Computed values

* gaseous CH2I2, name: diiodomethane: PBE0-D3(BJ)//ωB97X-D3(BJ) (remark: not checked against measurements; not a one-electron transition, so may not be a spectrum's first strong band) anion vertical detachment energy (the anion is in loosely held pieces) 3.22 eV
* clean (111) surface of copper, reaction HfCp(NMe2)3 → C11H22HfN3* + H* (by C-H scission; HfCp(NMe2)3 = (cyclopentadienyl)tris(dimethylamido)hafnium) at a full inhibitor layer of diethyl sulfide (bound by Et2S → C4H9S* + ½ H2; 2.7 per nm²), less one molecule per cell,, A = 1.48 nm², P = 10 Pa: transition-state theory on r2SCAN+rVV10 (remark: not checked against measurements; an unconfirmed saddle; assumes that the H is carried off; with estimated vibrations) log10 of the net rate per site in s⁻¹, ignoring competing reactions (150 °C) 0.0, log10 of the net rate per site in s⁻¹, ignoring competing reactions (250 °C) -0.5, log10 of the net rate per site in s⁻¹, ignoring competing reactions (350 °C) -0.8
* Si(100)-(2×1) slab with one OH at the same end of every dimer in a row and one H at the opposite end, C atom (in C12H33HfN4; bonded to 3 H and N; one of 4 alike) of reacted Hf(NEtMe)4 (turned into C12H33HfN4 (with H from the slab, on O)), surface coverage 0.42 nm⁻²: r2SCAN ΔSCF on r2SCAN+rVV10 geometries (remark: not checked against measurements; other products may be lower) core-level C 1s binding-energy shift (relative to C bonded to 3 H and N in gaseous Hf(NEtMe)4) -1.26 eV, initial-state part of the C 1s shift (relative to C bonded to 3 H and N in gaseous Hf(NEtMe)4) 0.15 eV, final-state (screening) part of the C 1s shift (relative to C bonded to 3 H and N in gaseous Hf(NEtMe)4) -1.41 eV
* c-[C(CCH)CHCH(O)CHCH]* + O* → c-[C(CC)CHCH(O)CHCH]* + OH* on Ru(10-11): rev-vdW-DF2 (remark: this method missed its lab check) activation barrier from the separately adsorbed reactants 1.68 eV
* V_O defect in amorphous In-Ga-Zn oxide, In/Ga/Zn = 2/1/3, 162-atom supercell, sample 2: HISS (remark: a learned potential made the glass; not checked against measurements; corrected for the glass's own relaxation) long-range migration barrier from the deepest site (charge +2) 1.03 eV
* P21/c-phase ZrO2 with 6.25% of cation sites Al, 6.25% of cation sites Gd and 3.12% of O sites vacant to compensate charge, σ = 0, single SQS configuration, Zr28Al2Gd2O62: GGA-PBEsol mean static permittivity (at fixed strain) 20.5, lowest principal static permittivity (at fixed strain) 18.2, middle principal static permittivity (at fixed strain) 20.8, highest principal static permittivity (at fixed strain) 22.7
* 4H-SiC (P63mc) with As on 1.56% of the Si sites (7.6×10²⁰ cm⁻³), periodic array of neutral dopants, site beside 4 C (quasi-cubic), at the undoped r2SCAN lattice, site symmetry 3m, no spin-orbit coupling: HSE06 on r2SCAN geometries (remark: this method missed its lab check; another form is close in energy, and other methods may prefer it) optical effective mass (undoped host with as many electrons in rigid bands) 0.412 m_e, unscreened plasma energy (undoped host with as many electrons in rigid bands) 1.59 eV
* amorphous phase of InGaZnO4 (270 K/ps quench), Zn atom (bonded to 4 O; 4.00 Å from the defect) at an O vacancy holding one H (charge -1; as H on metal; the missing O was bonded to 1 In, 1 Ga and 2 Zn; nearest metals Ga at 1.9 Å, Zn at 2.4 Å, Zn at 2.5 Å, In at 2.9 Å and Ga at 3.4 Å): r2SCAN meta-GGA (remark: not checked against measurements; a learned potential made the glass; it may ionize in a larger cell; metals trap two of the electrons, and in HSE06 such forms are almost never as stable as charge +1; without the cell's charged background, about 0.2 eV higher per unit of positive charge; with the core hole its sign may differ) initial-state Zn 1s binding-energy shift (relative to its element's mean in the defect-free film) -0.14 eV, initial-state Zn 1s binding-energy shift (relative to the same atom without the defect) 0.07 eV
* Pb3Lu5 (space group P63/mcm, #193), crystal structure from r2SCAN: PBEsol + Boltzmann transport with a constant mean free path (remark: not checked against measurements) transverse orbital magnetoresistance Δρ/ρ (averaged over three axes, with field times mean free path at 100 T nm) 3.0 %, transverse orbital magnetoresistance Δρ/ρ (averaged over three axes, with field times mean free path at 1000 T nm) 60 %, longitudinal orbital magnetoresistance Δρ/ρ (averaged over three axes, with field times mean free path at 100 T nm) 1.3 %, longitudinal orbital magnetoresistance Δρ/ρ (averaged over three axes, with field times mean free path at 1000 T nm) 20 %
* reaction AlH2(EtCp)* → AlH2* + (EtCp)* on Al/Co-terminated CoAl(110): optB88-vdW//rev-vdW-DF2 (remark: this method puts whole depositions too far uphill) reaction energy (each species adsorbed separately) 0.07 eV
* reaction CH3OH* + Cl* → CH3O* + HCl* on the Ni(111) surface: optB88-vdW//rev-vdW-DF2 (remark: the same calculation in rev-vdW-DF2 missed its lab check) activation barrier from the separately adsorbed reactants 1.22 eV
* C adlayer on the Si-terminated CoSi2(111) surface, simulation cell of 1.12 nm² in the surface plane: r2SCAN+rVV10//rev-vdW-DF2 (remark: not checked against measurements; the surface itself rearranges) mean formation energy per adsorbate (0.9 per nm², against CH4(g) and H2(g)) 3.01 eV, mean formation energy per adsorbate (9.9 per nm², against CH4(g) and H2(g)) 2.61 eV, mean formation energy per adsorbate (13.5 per nm², against CH4(g) and H2(g)) 2.73 eV